Calculated properties

Q: What does r²SCAN+rVV10 give for the ligand transfer F* + Al(CH3)3 → CH3* + AlF(CH3)2, which hands CH3 to a top In atom (originally bonded to 3 O and 3 F; already with 1 CH3 in place of as many F) on fluorinated bixbyite In2O3(111), F areal density 3.4 × 10¹⁴ cm⁻² (simulation cell with a 1.78 nm² cross-section parallel to the surface) (remark: other bonds change too)?
A: The zero-point correction to the apparent activation barrier, measured from the separated reactants is 0.03 eV and the reaction ZPE change, ΔZPE_rxn (separated products minus separated reactants) is 0.02 eV.

Q: What does r²SCAN+rVV10 give for the reaction Ca-O + H2 → Ca-H + H-O of one molecule with one Ca-O bond in non-crystalline CaMgSi2O6 (one representative 2.47 Å Ca–O bond, attacked Ca bonded to 5 O, leaving O bonded to 1 Si, 2 Mg and 1 Ca at 92°, 97° and 117° to the bond) (remark: a learned potential made the glass; other bonds change too; rough, as the saddle's unstable mode wasn't resolved; includes a lasting rearrangement of the glass)?
A: The ΔE_ZPE at the TS (vs. free gas + empty glass) is 0.17 eV.